Ca-Mg-Y compound Ca2Mg5Y (I4/mmm) by GGA-PBEsol => density of states within about 0.2 eV of the Fermi level 0.738 states/eV per atom, shear modulus (Hill average) 17.49 GPa, Young's modulus (Hill average) 44.50 GPa, elastic constant C11 69.06 GPa, elastic constant C12 0.04 GPa, elastic constant C13 28.53 GPa